## Mn$_2$Fe$_2$PtNi$_3$ [Amm2], uniaxial strain ∥ [100]: +1%
DFT-PBEsol results
maximum distance from Mn to its first-shell neighbors: 2.661 Å
mean transverse normal strain: -0.220 %

## MnFePd$_3$Ni$_3$ [Pmmm]
DFT-r2SCAN results
maximum distance from Mn to its first-shell neighbors: 2.750 Å

## Mn$_3$Co$_2$Ni$_7$ [P2/m], +1.6% equibiaxial strain in (001)
DFT-PBEsol results
maximum distance from Mn to its first-shell neighbors: 2.529 Å
out-of-plane strain normal to (001): -0.882 %

## MnCu$_7$Sb$_4$ [Amm2], uniaxial strain ∥ [001]: +1%
DFT-PBE results
maximum distance from Mn to its first-shell neighbors: 2.867 Å
mean transverse normal strain: -0.377 %

## MnFeNi$_2$ [Pmmm], -3.6% equibiaxial strain in (001)
DFT-PBEsol results
maximum distance from Mn to its first-shell neighbors: 2.543 Å
out-of-plane strain normal to (001): 2.760 %

## Fe$_3$CoMn$_3$ [Cm], -0.5% equibiaxial strain in (100)
DFT-PBEsol results
remark: doubtful
maximum distance from Mn to its first-shell neighbors: 2.443 Å
out-of-plane strain normal to (100): 0.495 %

## MnFe$_2$Co$_2$ [Fmmm], -2% equibiaxial strain in (001)
DFT-PBE results
maximum distance from Mn to its first-shell neighbors: 2.452 Å
out-of-plane strain normal to (001): 1.393 %

## manganese monotelluride [P6$_3$/mmc], +0.75% [0001]/[1-100] shear strain
DFT-PBEsol results
remark: doubtful
maximum distance from Mn to its first-shell neighbors: 3.120 Å

## MnFeP2 [Pmn21]
DFT-PBEsol results
maximum distance from Mn to its first-shell neighbors: 2.311 Å

## TaMnFe [Amm2], uniaxial strain ∥ [100]: -1%
DFT-PBEsol results
maximum distance from Mn to its first-shell neighbors: 2.440 Å
mean transverse normal strain: 0.292 %